## calcium carbonate (space group Pnma)
GGA-PBE results
electron effective mass: 1.40 m_e